Computed values

With PBEsol, we obtain for the (101) surface of NbW3Mo2 [P4/mmm] (12.0 Å film) a surface energy γ of 3.70 J m-2.
With HSE06, we obtain for Pd7CuAs2 [I4/mmm] a theoretical band gap of 0.00 eV.
With PBEsol, we obtain for the Cr-Fe compound Cr4Fe5 [#139] a magnetization M of 1.03 μB per atom.
Calculations on the (001) surface of Pb2SnS3 [Immm] (6.2 Å film) with PBEsol (remark: doubtful) yield a work function of 3.77 eV.
With PBEsol, we obtain for Ag3Cd2CuSe8Sn2 [#5] a volume per atom of 26.4 Å³/atom.
Calculations on a (100) slab of Ba-Sr-Pd compound Ba2Sr3Pd [#71] (11.0 Å thick film) with r2SCAN+SOC (remark: doubtful: it includes the strain energy of another functional's geometry) yield a surface energy γ of 0.48 J m-2.
With HSE06, we obtain for the (100) surface of TlNbOF4 [C2] (4.6 Å film) an IP of 9.25 eV.
Calculations on cadmium substituting for manganese in Mn2Co4AlGe (manganese cobalt aluminum germanide) [#166] (site fraction 1/8) with r2SCAN yield a lattice parameter a of 4.050 Å, a lattice parameter c of 19.84 Å, a mean dopant-site bond length (CN = 8) of 2.512 Å and a relative change in mean atomic volume of 2.947 %.
With r2SCAN+rVV10, we obtain for a (110) slab of Hf-Ta-Mn compound HfTa2Mn3 [#123] (6.5 Å thick film) (remark: doubtful: it includes the strain energy of another functional's geometry) a surface energy γ of 2.78 J m-2.
Calculations on a (001) slab of NbNiB2 (niobium nickel boride) [#62] (8.1 Å thick film) with PBEsol yield a surface energy γ of 3.28 J m-2.
With HISS, we obtain for a neutral vacant silicon site in Cu5Si (copper silicide) [#189] (36-atom simulation cell) a DOS near E_F (about ±0.4 eV) of 0.219 states/eV per atom.
With PBEsol, we obtain for the Ca-Sn-Bi compound CaSn2Bi2 [#166] a ΔE_f of -0.30 eV per atom.
With optB86b-vdW, we obtain for a (11-20) slab of Pb2SeSnTe2 [#156] (8.9 Å thick film) an IP of 4.74 eV.
Calculations on Te substituting for I in KICl2 [R-3m] (1 in 7) with HSE06 (remark: doubtful: the run may have ended in a false, metastable or unconverged electronic or spin state) yield a theoretical maximum bandgap in the neighbourhood of the Fermi energy of 1.528 eV and a theoretical energy separation between the highest filled and lowest empty states of 0.000 eV.
With r2SCAN, we obtain for Al7C4GeO4 [#160] (middle dopant pair) (remark: doubtful) a pair association energy (negative favors association) of -1.524 eV.
With r2SCAN, we obtain for a (100) slab of Ba-Ga-Al compound BaGa3Al [#107] (13.6 Å thick film) a work function of 3.51 eV.
With r2SCAN, we obtain for a neutral vacant tellurium site in PbTe2 (lead telluride) [#205] (24-atom simulation cell) an average outward displacement of the defect's nearest neighbors of -0.439 Å and a displacement d_max of the most displaced host atom of 0.439 Å.
Calculations on K2CuNiF6 (potassium copper nickel fluoride) [#139] with r2SCAN-L (remark: doubtful) yield a largest local spin magnetic moment μ_spin of 1.538 Bohr magnetons.
Calculations on a sheet of InBi2Se4 [R-3m] (2 layers) with v2-sregTM yield a work function of 4.85 eV.
With HSEsol, we obtain for a (110) slab of HgPb2Br4 (mercury lead bromide) [#12] (4.2 Å thick film) a theoretical direct band gap of 3.082 eV.
With rSCAN, we obtain for C substituting for N (site 1 of 4) in GaAl4BN6 [P3] (1 in 18) a net spin magnetization integrated over the cell of 1 Bohr magnetons and a largest local spin magnetic moment μ_spin of 0.329 Bohr magnetons.
Calculations on a neutral vacant iron site in Fe-Ir-Ga compound FeIrGa [#189] (27-atom simulation cell) with r2SCAN+rVV10 yield a DOS near E_F (about ±0.4 eV) of 0.414 states/eV per atom, a spin polarization near the Fermi level of -15.23 %, a net spin magnetization integrated over the cell of 27.42 Bohr magnetons and a largest local spin magnetic moment μ_spin of 3.268 Bohr magnetons.
Calculations on an ultrathin sheet of F2ORe [#12] (1L nanosheet) with PBEsol yield a DOS near E_F (about ±0.2 eV) of 0.194 states/eV per atom.
With WC, we obtain for a neutral Si vacancy in Ta2SiGe [Pmm2] (32-atom cell) a DOS near E_F (about ±0.4 eV) of 0.501 states/eV per atom.